First-principles data

Crystal, Symmetry, System, Functional, Remark, Pair binding energy (negative = bound) [eV]
Ta16V2N9, C2/m, middle pair, optB88-vdW, doubtful: it includes the strain energy of another functional's geometry, -0.017
monoclinic Pt4Zr2S6AsSe5, "Cm, #8", closely spaced impurity pair, rVV10, doubtful: the result may have an error that comes from the set-up or the analysis, -0.136
rhombohedral Nb16Y2C9, "R3m, #160", far configuration, r2SCAN+SOC, doubtful: it includes the strain energy of another functional's geometry, -0.157
orthorhombic Nb5ScHf2C8, "Cmmm, #65", far configuration, PET-MAD-S 1.6 (machine-learned potential), -, 0.138
triclinic Sn3Ge6Si14P, "P1, #1", middle impurity pair, r2SCAN meta-GGA, -, 0.557
ScTi7Ni4, Cm, close pair, SG4, doubtful: it includes the strain energy of another functional's geometry, -0.388
rhombohedral W15Pd, "R-3m, #166", far configuration, EAM (force field), -, -0.004
monoclinic Al4Pt7Sn, "Cm, #8", middle impurity pair, OFR2, doubtful: it includes the strain energy of another functional's geometry, 0.170
trigonal Mo9W10Hf2C21, "P31m, #157", closely spaced impurity pair, PET-MAD-S 1.6 (machine-learned potential), -, 0.329
PtAu5Sn6Sb6, P1, middle pair, HSE06 hybrid DFT, doubtful: it includes the strain energy of another functional's geometry, -0.164
monoclinic Zn2Cd4Mg2PTe7, "Cm, #8", far configuration, PET-OMat-S (machine-learned potential), -, 0.715
monoclinic ordered Si0.5Ge8.5C, "Cm, #8", middle impurity pair, PET-OMat-S (machine-learned potential), -, 0.142
monoclinic PdNb5Se8, "Pm, #6", far configuration, HSE06 hybrid DFT, doubtful: it includes the strain energy of another functional's geometry, 0.075
triclinic Si27PC4, "P1, #1", far configuration, MACE-MPA-0 (machine-learned potential), "doubtful: the cells may differ in a second way, such as a distortion that only some of them made, so their differences needn't come from the stated change", 1.338
triclinic ordered Zr1.75Ti0.25Co, "P1, #1", middle impurity pair, MACE-MPA-0 (machine-learned potential), -, -0.043
triclinic Bi2Sr4Rb2O9F, "P1, #1", closely spaced impurity pair, r2SCAN meta-GGA, "doubtful: the cells may differ in a second way, such as a distortion that only some of them made, so their differences needn't come from the stated change", -2.043